DFT results

r2SCAN meta-GGA gives tetragonal Ta4MoFe in P4/mmm a K_0 of 219 GPa.
r2SCAN meta-GGA predicts that Sr5In4 in Pnma has a K_0 of 22 GPa.
r2SCAN meta-GGA predicts that Ca2MgScAlSiO8 in P21/m has a rigidity modulus of 60 GPa and an E of 154 GPa.
r2SCAN+rVV10 predicts that hexagonal GaBS2 in P63mc has a crystal density of 3.49 g/cc, an E_hull (compound itself excluded from the hull) of 264 meV per atom and a crystal binding energy relative to isolated atoms of 4.27 eV/atom.
r2SCAN meta-GGA gives trigonal MgZn5O6 in P31m a rigidity modulus of 43 GPa and an E of 118 GPa.
r2SCAN+rVV10 gives the (110) surface of SbO(AsO4) in C2/c an ionization potential (semilocal DFT) of 10.64 eV and an electron affinity χ from a semilocal functional of 7.71 eV.
r2SCAN meta-GGA gives L12 TiIr3 in Pm-3m a √⟨v_F²⟩ of 5.28 10⁵ m/s, a plasma energy along the a direction of 5.88 eV, an unscreened plasma frequency along b of 5.88 eV and an ω_p,c of 5.88 eV.
r2SCAN meta-GGA gives rhombohedral Li4MgO3 in R-3m a crystal density of 2.52 g/cc, an E_hull (compound itself excluded from the hull) of 27 meV per atom and a crystal binding energy relative to isolated atoms of 4.27 eV/atom.